First-principles data

| compound | symmetry | case | functional | result |
|---|---|---|---|---|
| Y3Mn2Si3 | Cmcm | - | GGA-PBE | V/N 19.3 A^3/atom |
| ZrWSe4 | P4/mmm | - | GGA-PBEsol | density of states within about 0.2 eV of the Fermi energy 0.953 states/eV per atom |
| RhAuPb4 | I422 | +0.8% strain applied along the [110] axis | PET-OMAD-S (machine-learned potential) | energy relative to the unstrained structure 0.292 meV atom⁻¹; tension-positive uniaxial stress 0.504 GPa |
| ScYO3 | P3m1 | at 10 GPa | GGA-PBEsol | V/N 11.4 A^3/atom |